Simulation summary

[HSE06] lutetium scandium indium nitride LuScIn₂N₄ (I4/mmm, no. 139), at 8 GPa: average volume per atom = 12.0 Å3/atom